First-principles data

Al3As5BGa (100) (Imm2, No. 44), 7.7-Å-thick slab; HSE06; electron affinity χ 4.23 eV
Rh3Ga2Al2 (R-3m); PET-OMat-S (machine-learned potential); atomic volume 15.1 A^3/atom
Cu2In (Cmcm, No. 63), neutral Cu-on-In antisite defect, 36-atom supercell; PBEsol; mean density of states in a window of roughly ±0.4 eV centred on EF 0.286 states/eV per atom
Pb5STe4 (11-20) (R-3m, No. 166), 9.0-Å-thick slab; HSE06; electron affinity χ 3.52 eV
NbO10VW2 (P4mm, No. 99); HSE06; calculated energy of the lowest unoccupied state relative to the highest occupied state 0.841 eV; largest single-site spin moment (m_max) 0.984 μB
Mg4S3Te (P-4m2, No. 115); HSE06; lattice constant a 4.161 Å; c-axis length 11.57 Å; density 2.662 g/cm3; avg. NN distance rNN 2.505 Å; avg. distance from Te to its 4 NNs 2.732 Å
Ca4Ga3Mg (P4/mmm, No. 123), neutral Ga-site vacancy (site 3 of 3), 32-site supercell, all Δμ = 0 relative to the elemental phases; r2SCAN+SOC; E_form 1.00 eV
Hf2N3NbZr (11-20) (R3m, No. 160), 7.9-Å-thick slab; BEEF-vdW; calculated VBM–CBM gap 0.00 eV
CaRu2O6 (P-31m), (11-20) surface, 10.4 Å film; LDA (remark: doubtful: it includes the strain energy of another functional's geometry); surface energy γ 1.25 J m-2
Ba4Pd4LiAg3Zn4 (R3m); r2SCAN+D3(BJ)-ATM; mean density of states in a window of roughly ±0.4 eV centred on EF 0.402 states/eV per atom; energy relative to the composition-weighted average of BaPdAgZn and BaPdLiZn in their R3m forms -6.263 meV/atom
AuInTe2 (Pbcn), neutral Li interstitial, 32-atom cell, from the pure elements; r2SCAN+rVV10+SOC (remark: doubtful: it includes the strain energy of another functional's geometry); E_form -0.65 eV
Ca2RuZn6 (P-3m1, No. 164); HSE06; calculated VBM–CBM gap 0.00 eV